DFT results

- monoclinic Al7 B1 N8 (Cm, no. 8), $\mathrm{Pt_{Al}}$ defect, an ordered alloy, on the 4b site with 4 N neighbours at a mean 1.90 Å: r2SCAN minimum Pt–N interatomic distance in charge state -1 2.08 angstrom, off-center displacement of Pt (charge state -1) 0.68 angstrom, minimum Pt–N interatomic distance in charge state -2 2.09 angstrom, off-center displacement of Pt (charge state -2) 0.59 angstrom, minimum Pt–N interatomic distance in charge state -3 2.09 angstrom, off-center displacement of Pt (charge state -3) 0.67 angstrom